DFT results

Formula  Symmetry  System  Method  Remark  Result  observed
monoclinic La₂Pt₈P (lanthanum platinum phosphide)  Cm  point defect La_Pt⁰ (site 2 of 5), 33-atom cell  HSE06  -  near-Fermi-level density of states (DOS, window half-width ≈ 0.4 eV) 0.394 states/eV per atom  -
orthorhombic strontium hafnate (SrHfO₃)  Cmcm  point defect Er_Sr (8-fold site), 1 in 8  HSE06  doubtful  theoretical maximum gap around the Fermi energy 1.008 eV; theoretical highest occupied to lowest unoccupied eigenvalue gap 0.000 eV; M_tot per cell 2.232 μB; largest local magnetic moment (spin contribution) 2.106 μB  undoped SrHfO3 (cubic perovskite, Pm-3m): band gap 6.1 eV
Zr2TaSiC4  P3m1  (11-20) surface, 6.8 Å film  PBEsol  -  EA 3.4 eV  -
tetragonal Fe₅Al₄Si (iron aluminum silicide)  P4/mmm  (101) surface, 8.3 Å film  r²SCAN  doubtful: the run may have ended in a false, metastable or unconverged electronic or spin state  near-Fermi-level density of states (DOS, window half-width ≈ 0.2 eV) 0.596 states/eV per atom; spin polarization near EF -17.23 %  -
orthorhombic GaAlBAs₃  Imm2  -  LDA  doubtful  electron band mass 0.34 m₀  -
rhombohedral Rh-Cu compound Rh₄Cu(101̄1) surface  R3̄m  9.2 Å film  HSE12s  doubtful: it includes the strain energy of another functional's geometry  surface energy per unit area 2.4 J/m²  -
orthorhombic Ti-V-Rh compound Ti₆VRh₅(010) surface  Cmmm  12.9 Å film  r2SCAN+SOC  doubtful: it includes the strain energy of another functional's geometry  surface energy per unit area 2.0 J/m²  -
tetragonal Y-Ru-Cu compound Y₄RuCu₃(110) surface  P4/mmm  4.8 Å film  HSE06  doubtful: it includes the strain energy of another functional's geometry  surface energy per unit area 1.1 J/m²  -
orthorhombic sodium fluoroborate(100) surface  -  6.8 Å film  LDA  -  EA 1.9 eV  -
trigonal beryllium sulfide (BeS)  P3̄m1  -  LDA  -  V/N 15 Å^3/atom  -
Pd2Au8Ag  C2/m  -  PET-MAD-S 1.6 (machine-learned potential)  -  enthalpy of formation -0.1 eV per atom  -
triclinic Sn₅GeSi₆N₁₆  P1  -  PBEsol  -  V/N 13 Å^3/atom  -
tetragonal Y-Cu-Zn compound YCu₄Zn₂(100) surface  I4/mmm  12.7 Å film  r²SCAN  -  surface energy per unit area 1.5 J/m²  -
monoclinic Ag-Ga-Al compound AgGa₂Al₃  C2/m  -  PBEsol  -  V/N 17 Å^3/atom  -
orthorhombic Hf-Ti-In compound HfTi₅In₆  Immm  -  PBEsol  without LO-TO splitting  highest optical phonon frequency at Γ 251 cm^-1  -
hexagonal SrPdP (strontium palladium phosphide)  P6̄m2  point defect Pdᵢ⁰, 24-atom cell  PBEsol  doubtful  near-Fermi-level density of states (DOS, window half-width ≈ 0.4 eV) 0.428 states/eV per atom  -
tetragonal Nb₄NiAs (niobium nickel arsenide)  P4/mcc  -  PBEsol  without LO-TO splitting  highest optical phonon frequency at Γ 324 cm^-1  -
rhombohedral Ag₄GeSb₃Te₈  R3̄m  point defect P_Te (next to 3 Ag and 3 Sb), 1 in 16  r2SCAN+SOC  -  near-Fermi-level density of states (DOS, window half-width ≈ 0.4 eV) 0.299 states/eV per atom  -
trigonal LiBaAlF₆ (lithium barium aluminum fluoride)  P312  (112̄0) surface, 10.3 Å film  SCAN+rVV10  -  EA 1.5 eV  -
orthorhombic Mg₂Cd₃S₃Se₂(100) surface  Imm2  4.2 Å film  HSE06  -  ionization energy 6.4 eV  -
trigonal Mn₂Ga₂Si (manganese gallium silicide)  P3̄m1  -  r2SCAN+SOC  -  near-Fermi-level density of states (DOS, window half-width ≈ 0.2 eV) 0.483 states/eV per atom; largest local magnetic moment (spin contribution) 2.592 μB; largest single-atom μ_orb (magnitude) 0.019 μB  -
hexagonal SrAl₂P₂ (strontium aluminum phosphide)  P6₃/mmc  point defect Al_P⁰, 40-atom cell  r²SCAN  -  average outward movement of the atoms coordinating the defect site 0.191 Å; largest displacement of a host atom 0.203 Å  -
tetragonal V-Ni-Al compound VNi₂Al₃(110) surface  P4/mmm  7.8 Å film  WC  doubtful: it includes the strain energy of another functional's geometry  surface energy per unit area 2.1 J/m²  -
orthorhombic molybdenum diphosphide (MoP₂)  Cmc2₁  point defect Lu_Mo, 1 in 12  HSE06  -  near-Fermi-level density of states (DOS, window half-width ≈ 0.4 eV) 0.167 states/eV per atom  -
La3Ru2Zn9  C2/m  neutral Ru-on-La antisite (17-fold site), 28-atom cell  HISS  -  near-Fermi-level density of states (DOS, window half-width ≈ 0.4 eV) 0.417 states/eV per atom  -
monoclinic La₂AgSi₂ (lanthanum silver silicide)  C2/m  (010) surface, 4.4 Å film  r²SCAN  -  workfunction 2.6 eV  -
rhombohedral Co-Pt-Cu compound Co₄Pt₂Cu  R3̄m  -  EAM (force field)  -  GH 54.59 GPa; modulus of elasticity (Hill average) 148.0 GPa; C11 267.9 GPa; C12 139.7 GPa; C13 113.5 GPa; C33 266.6 GPa  -
trigonal Al₄PAs₃(112̄0) surface  P3m1  6.0 Å film  r2SCAN+rVV10  -  surface energy per unit area 1.0 J/m²  -
tetragonal Y-Sc-Cu compound YScCu  P4/nmm  point defect V_Cu⁰, 24-atom cell  PBEsol  -  near-Fermi-level density of states (DOS, window half-width ≈ 0.4 eV) 1.160 states/eV per atom  -
hexagonal Zr-Ni-Ga compound ZrNiGa(101̄0) surface  P6̄2m  5.9 Å film  HSE06  -  workfunction 3.8 eV  -
tetragonal ZnIr₂Se₄ (zinc iridium selenide)  I4₁/amd  point defect P_Se, 1 in 16  r²SCAN  -  a 7.403 Å; c lattice constant 10.49 Å; average distance from the dopant site to its 4 nearest neighbors 2.359 Å; change in cell volume per atom -0.923 %  -
CuAl2AsSe2  I-4m2  (100) surface, 3.9 Å film  HSE06  -  theoretical band-gap energy 1.8 eV  -